Simulation summary

a free-standing (001) film of 6 cation layers cut from polar orthorhombic (Pca21) ZrO2, polar axis c, 1×2 cell, with 2 × (OH⁻ added on the positive face and H⁺ added on the negative face), doped with 1 Sn for Zr per 53 Å² cell, dopants in the outermost cation layer at the polarization's negative face; LDA on r²SCAN+rVV10 geometries (remark: the same calculation in r2SCAN+rVV10 missed its lab check); segregation energy from the film's middle (negative if favorable): -0.246 eV per Sn